Simulation summary

LAK on r2SCAN geometries gives a Zn atom (bonded to 4 O at 1.98 to 2.06 Å) in amorphous indium gallium zinc oxide with an atomic ratio of In:Ga:Zn = 4:2:3 (sample 1, generated by quenching, no defect introduced) (remark: such values missed their lab check; a learned potential made the glass) a quadrupole coupling C_Q of ⁶⁷Zn of -12.3 MHz. ωB97M-V//r2SCAN+rVV10 predicts that the reaction O-Si(SiCl3)Cl2* + H2O → O-Si(SiCl3)Cl(OH)* + HCl (co-reactant's ligand exchange; following O-H* + Si2Cl6 → O-Si(SiCl3)Cl2* + HCl; the grafted Si is bonded to one O of the surface; SiCl3 = trichlorosilyl) on OH-covered a-SiO₂ with 4.1 OH nm⁻² (A = 1.45 nm² per surface cell) (remark: r2SCAN+rVV10 missed its lab check on barriers; a higher saddle may lie on the way; one patch of a glass that a learned potential made) has an activation barrier (from the adsorbed state) of 0.65 eV, a transition-state energy (relative to the separated reactants) of 0.17 eV and a reverse barrier (from the adsorbed products) of 0.63 eV. ωB97M(2)//PBE0-D3(BJ) gives the gas-phase reaction TaCl5 + H2S → TaCl4(SH) + HCl (remark: not checked against measurements; the barrier from the reactants' complex may be much higher) an activation enthalpy at 298 K (one step, from separated reactants) of 25.6 kJ/mol. rev-vdW-DF2//r2SCAN+rVV10 gives a neutral Ga atom on Si's site in clean Si(001)-2×1 with a lateral cell of four dimers (A = 1.18 nm² per surface cell) (remark: r2SCAN+rVV10 missed its lab check; may include the trapping of the dopant's carrier) a segregation energy from the ninth atomic layer to the sixth atomic layer (negative if favourable) of -0.02 eV. HSE06 hybrid DFT gives a titanium interstitial defect in elemental silicon-I (charge +2, spin 1, about C3v symmetry, nucleus: Ti with 10 Si at 2.48 to 2.81 Å, part of the defect and with the most spin) (remark: transition-metal guests' couplings missed their lab check; much of the isotropic part may be the PAW potential's error; the orbital term is left out, and may be large) a principal ⁴⁷Ti hyperfine value (smallest in size) of 14.8 MHz, a principal ⁴⁷Ti hyperfine value (middle in size) of 14.8 MHz, a principal ⁴⁷Ti hyperfine value (largest in size) of 22.9 MHz and a core-polarization part of the isotropic ⁴⁷Ti hyperfine coupling of 33.4 MHz. ωB97X-D3(BJ) gives the entrance-channel complex for gas-phase formation of CH₃SiH₂SiCl(CH₃)CH₃ from SiCl(CH₃)₃ and SiH₂ by insertion (total electron spin 0) a Si-C distance (bond that the reaction breaks) of 1.85 Å, a Si-C Mayer bond order (bond that the reaction breaks) of 1.18, a Si-Si distance (bond that the reaction forms) of 3.53 Å, a Si-Si Mayer bond order (bond that the reaction forms) of 0.03, a Si-C distance (bond that the reaction forms) of 3.76 Å and a Si-C Mayer bond order (bond that the reaction forms) of 0.00. optB88-vdW//rev-vdW-DF2 gives the reaction MoF* + H* → Mo* + HF* on Mo/Si-terminated tetragonal MoSi2(110) (remark: this method puts whole depositions too far uphill) a reaction energy (each species adsorbed separately) of 1.79 eV. r2SCAN molecular dynamics predicts that the recoil ejection of F from the surface of initially adsorbate-free TiN(100) slab with F added at an areal density of 2.8 nm⁻² (individual trajectory of fluorine recoiling perpendicularly outward from the very top of the slab, initial kinetic energy 6.479 eV, 1 F–Ti bond to the surface, 0 K, 0.71 nm² cell) (remark: the fragment may still share charge with the slab where its flight was stopped) has a kinetic energy of the F along the normal (at 6.9 fs) of 5.16 eV, a kinetic energy of the F along the normal (at 14.91 fs) of 3.68 eV, a kinetic energy of the F along the normal (at 22.7 fs) of 2.79 eV, a kinetic energy of the F along the normal (at 33.47 fs) of 2.14 eV and a kinetic energy of the F along the normal (at 45.47 fs) of 1.83 eV. rev-vdW-DF2//r2SCAN+rVV10 predicts that the reaction O-H* + MoO2Cl2 → O-MoOCl2(OH)* on amorphous InGaZnO₄ film surface with an areal OH density of 6.9/nm² (A = 1.16 nm² per cell) (remark: not checked against measurements; one patch of a glass that a learned potential made; the slab has a lower form) has a reaction energy (from the separated reactants to the adsorbed products, with the surface annealed) of -1.31 eV. DFT (PBEsol) gives the band of the antisymmetric N-H stretch of weakly hydrogen-bonded NH2 bonded to Si (one mode per cell) at the reacting site after the step N-H* + SiMe3Cl → N-SiMe2Cl* + CH4 on β-Si₃N₄(0001) (NH₂: 6.0 nm⁻², NH: 6.0 nm⁻²) (in-plane cell area of 1.5 nm²) (remark: not checked against measurements; the product may have lower forms; rough, from few k-points) an infrared intensity (per cell, summed over both in-plane directions) of 240 km/mol. HSE06 on r2SCAN geometries gives an In atom (neighbours O at 2.16, 2.20, 2.24, 2.24 and 2.28 Å; H at 1.91 Å; nearest metal Zn at 3.28 Å; 1.91 Å from the defect) at an O vacancy holding two H (charge +1; as two H on metals; the missing O was bonded to 2 In and 2 Zn; nearest metals Zn at 2.1 Å, In at 2.3 Å, In at 2.5 Å, In at 3.0 Å and Zn at 3.3 Å) in a-In-Zn-O (cation ratio In:Zn = 2:1) (remark: a learned potential made the glass; the structure isn't a minimum in HSE06; this method's Ga and In couplings were 30 to 70% too small in two measured radicals; the isotropic part lacks core polarization; this form is never the stable one in HSE06) an isotropic ¹¹⁵In hyperfine coupling of -236 MHz, a principal ¹¹⁵In hyperfine value (smallest in size) of -209 MHz, a principal ¹¹⁵In hyperfine value (middle in size) of -248 MHz and a principal ¹¹⁵In hyperfine value (largest in size) of -249 MHz. ωB97M-V//ωB97X-D3(BJ) predicts that F⁺ elimination from CoF(CO)₂⁺ in vacuum to yield Co(CO)₂ (remark: not checked against measurements; the double hybrid and the other functionals disagree) has a dissociation energy at 0 K of 13.84 eV. scalar-relativistic ωB97M-V gives an isolated Br⁰–Pt⁰ atom pair (lowest-energy state found, zero impact parameter, as a function of c.m. collision energy) (remark: not checked against measurements; lacks spin-orbit coupling, which matters here) a distance of closest approach (at 1 eV) of 1.815 Å, a distance of closest approach (at 3 eV) of 1.744 Å, a distance of closest approach (at 10 eV) of 1.603 Å, a distance of closest approach (at 30 eV) of 1.411 Å and a distance of closest approach (at 100 eV) of 1.165 Å. PBE0-D3(BJ) gives the gas-phase reaction AsH2(SMe) → AsH + MeSH (remark: not checked against measurements) a reaction enthalpy at 298 K of 176.3 kJ/mol and a reaction entropy at 298 K and 1 bar of 148 J/(mol K). HSE06 hybrid DFT predicts that C on O's site in wurtzite ZnO (space group P63mc) (charge +1, spin 3/2, about C3v symmetry, nucleus: C with 4 Zn at 2.14 to 2.17 Å, part of the defect and with the most spin) (remark: this charge is never the stable one) has an isotropic ¹³C hyperfine coupling a of 20.6 MHz, an axial ¹³C hyperfine coupling b (A∥ = a + 2b) of 0.24 MHz, a net spin on the atom (in its Voronoi cell) of 2.010 electrons, a net s spin on the atom (in its PAW sphere) of 0.046 electrons and a net p spin on the atom (in its PAW sphere) of 1.051 electrons. r2SCAN meta-GGA gives an In atom (bonded to 5 O; 3.23 Å from the defect) at interstitial H (charge +1; as a hydroxyl; nearest metals In at 2.9 Å, In at 2.9 Å, In at 2.9 Å, In at 3.1 Å and In at 3.1 Å) in amorphous In2O3 (remark: such values missed their lab check, which had only other elements; a learned potential made the glass) a quadrupole coupling C_Q of ¹¹⁵In of -118 MHz and a field-gradient asymmetry η of 0.73.